{"compound": "bilayer of GaSe-type Ga2SSe (S-Ga-Ga-Se from the bottom) on H-MoTe2 with its upper layer shifted 5/12 of the cell's long diagonal from AbA AbbA stacking", "system": "sites lettered from the bottom, anions in capitals, strained to a common lattice, AbA BccB is at 1/3", "method": "r2SCAN+rVV10", "remark": "not checked against measurements", "energy relative to AbA BccB stacking [meV per unit cell]": 10.10, "vertical distance between the nearest atomic planes of adjacent layers [Å]": 3.440, "dipole potential step (upper vacuum relative to lower vacuum) [mV]": 231.9}